PBE run on MnAu4 [Pnma] finished: ρ = 16.10 g/cm^3, energy relative to competing phases = 18 meV atom⁻¹, cohesion energy = 3.27 eV atom⁻¹, DOS at the Fermi level = 0.39 per eV per atom; vs lab value: MnAu4 (ordered tetragonal, I4/m): density = 16.7 g/cm³
r²SCAN+U run on tetragonal KBiTi₂O₆ [P4/mmm] finished: ρ = 6.16 g/cm^3, energy relative to competing phases = 43 meV atom⁻¹; vs lab value: K0.5Bi0.5TiO3 (alloy, tetragonal, P4mm): density = 5.77 g/cm³ (ceramic, 298 K, X-ray density, powder XRD Rietveld)